Computed values

With DFT-r2SCAN, we obtain for oxygen vacancy near the a-La2O3/a-SiO2 interface (a-La2O3 side, 1.5 Å from interface 2, site with 4 La nearest neighbors) (remark: one site in one model; the glass itself may hold the carrier; a lower electronic state wasn't relaxed; a nearby site is lower; a lower state of another sort isn't counted; not converged with the cell's size; the same calculation in HSE06 missed its lab check) a Fermi level above the amorphous La2O3 VBM at which charge states +1 and 0 have equal formation energy of 2.75 eV.